tetragonal In₈As₇Sb (I4̄2m)
functional: r²SCAN
formation energy: -0.4 eV atom⁻¹

rhombohedral Na₅InF₈ (R3̄m), started as R-3m
functional: rSCAN
remark: doubtful: it includes the strain energy of another functional's geometry
formation energy: -2.9 eV atom⁻¹